Simulation summary

compound	space group	system	functional	theoretical maximum bandgap in the neighbourhood of the Fermi energy [eV]	theoretical energy gap between occupied and unoccupied states [eV]
Rb4KI5	Immm	neutral K interstitial, 30-atom cell	hybrid DFT (HSE06)	4.648	0.000